At the PBEsol0 level, Mg2ScVO6 (Cc) shows a theoretical smallest valence-to-conduction band gap at the same k-point of 4.397 eV. At the PBE level, Si6 V1 W2 (Fmmm) shows a N(E) within ~0.2 eV of EF of 0.322 states/eV per atom. At the PBEsol level, InGaSb2 (P3m1) (remark: doubtful) shows an elastic stiffness c44 of 19.62 GPa, a νH of 0.278, a theoretical Vickers hardness (Hv, empirical model) of 3.599 GPa, a polycrystalline longitudinal sound velocity of 3.712 km s⁻¹, a polycrystalline transverse sound velocity of 2.057 km s⁻¹ and a Debye temperature from elastic wave velocities of 215.9 K. At the PBE level, C1 Co3 Li1 (Pm-3m) shows a net spin moment of 0.41 μ_B/atom.